substrate-free film of 6 cation layers cut parallel to (101̄0) from a wurtzite-type ZnO crystal (P63mc), p(2×1), clean surfaces, 1 Mg on Zn sites per 34 Å², dopants in the top cation layer / PBEsol on r²SCAN+rVV10 geometries (remark: not checked against measurements) / solution energy (taking up rock-salt MgO and giving off wurtzite ZnO): 0.222 eV per Mg / change on doping in the vacuum-level step (face near the dopants minus far face): 0.01 eV
unsupported (100) nanosheet comprising 6 cationic layers of orthorhombic Pca21-Hf₀.₅Zr₀.₅O₂, polar along c, Hf and Zr alternating plane by plane, 1×2 supercell, clean, 1 Mg replacing Hf and 1 missing O per 51 Å² cell, dopants placed in the subsurface cation layer of the face that had the lower vacuum level prior to doping / one-shot HSE06 on r²SCAN+rVV10 orbitals and geometries (remark: not checked against measurements) / solution energy (taking up rock-salt MgO and giving off monoclinic HfO2): 0.668 eV per Mg